Computed values

## free-standing (-111) slab of monoclinic (P21/c) ZrO2 with 6 cation layers, with 2 H2O taken up on each face, doped with 1 Ge for Zr per 44 Å² cell, dopants in the second cation layer
LDA on r²SCAN+rVV10 geometries results
remark: the same calculation in r2SCAN+rVV10 missed its lab check
segregation energy of Ge from the film's middle, negative if favorable: -0.110 eV per Ge

## a free-standing (001) film of 6 cation layers cut from monoclinic (P21/c) Hf0.5Zr0.5O2, Hf and Zr in alternate planes, 2×1 cell, bare, doped with 1 Ge for Hf per 53 Å² cell, dopants in the outermost cation layer at the face with the lower vacuum level before doping
LDA on r²SCAN+rVV10 geometries results
remark: the same calculation in r2SCAN+rVV10 missed its lab check; includes a lasting rearrangement of the host
segregation energy of Ge from the film's middle, negative if favorable: -1.114 eV per Ge